Calculated properties

[HSE06] Nd2O2Te (I4/mmm) (remark: without LO-TO splitting): highest Γ-point phonon frequency = 483 cm⁻¹
[r2SCAN0] GaLuO4Zn (R3m, no. 160) (remark: without LO-TO splitting): highest Γ-point phonon frequency = 701 cm⁻¹
[r2SCAN+U] O12TeW3 (P1, no. 1) (remark: without LO-TO splitting): highest Γ-point phonon frequency = 1061 cm⁻¹
[r2SCANh] calcium metagermanate wollastonite (remark: without LO-TO splitting): highest Γ-point phonon frequency = 963 cm⁻¹